Computed values

formula  symmetry  theory  result
cubic Sc3Ni20B6  Fm-3m  r²SCAN  shortest Ni–B distance 2.07 angstrom; shortest Sc–Ni distance 2.48 angstrom
tetragonal Pd7SnSb2Te2  I4/mmm  r²SCAN  principal EFG component V_zz at the Te site -14.0 ×10²¹ V/m²; η of the EFG at Te 0.00
tetragonal Ti3TaCo2  P4/mmm  r²SCAN  rigidity modulus 73.2 GPa; elastic modulus (E) 190 GPa; Poisson's ratio 0.30; crystallographic density D_x 8.30 g/cm3; bulk modulus under hydrostatic loading 159 GPa; universal anisotropy index A^U 0.47
tetragonal EuAu2GeSi  I4mm  r²SCAN  ΔH_f -0.56 eV/atom
tetragonal CaNiSi3  I4mm  r²SCAN  principal EFG component V_zz at the Ca site 1.31 ×10²¹ V/m²; η of the EFG at Ca 0.00; absolute value of eQV_zz/h at the calcium nucleus 1.29 MHz; Ca NQR frequency ν_NQR (highest line) 0.277 MHz; principal EFG component V_zz at the Ni site -1.83 ×10²¹ V/m²; η of the EFG at Ni 0.00
monoclinic Co2P2O7  C2/c  HSE06  theoretical E_g (direct) 4.63 eV
Sr2PtScO6  C2/m  r²SCAN  μ_0M_s 0.091 T; degree of spin polarisation at the Fermi energy -80 %
cubic ScIr2Ga  Fm-3m  r²SCAN  position of the reflectivity dip 440 nm; R_min at the reflectivity dip 35 %